Simulation summary

Formula; Case; Method; Remark; Result
an O vacancy with added S near the interface of amorphous SiO2 on amorphous InGaZnO4 (model 2); 0.5 Å into the amorphous InGaZnO4 from interface 1; DFT-r2SCAN; "one site in one model; includes a wider rearrangement of the stack; not checked against measurements"; "binding energy with respect to atomic S (positive = exothermic binding), q = +1 → +1 3.82 eV; binding energy with respect to atomic S (positive = exothermic binding), q = 0 → 0 5.48 eV"
V_O–S complex near the a-Al2O3/a-In3GaZn2O8 interface; 0.4 Å into the a-In3GaZn2O8 from interface 1; DFT-HSE06; "one site in one model; a lower structure may be missing; not checked against measurements"; sulfur binding energy (positive when bound, relative to the free atom) for E_F at the bottom of the conduction band of amorphous In3GaZn2O8 2.58 eV
an O vacancy with added S near the interface of amorphous Al2O3 on amorphous InGaZnO4; 5.1 Å into the amorphous Al2O3 from interface 1; DFT-HSE06; "one site in one model; a nearby site is lower; a lower state of another sort isn't counted; a lower structure may be missing; not checked against measurements"; "binding energy with respect to atomic S (positive = exothermic binding), q = +2 → +2 1.95 eV; sulfur binding energy (positive when bound, relative to the free atom) for E_F at the bottom of the conduction band of amorphous InGaZnO4 3.36 eV"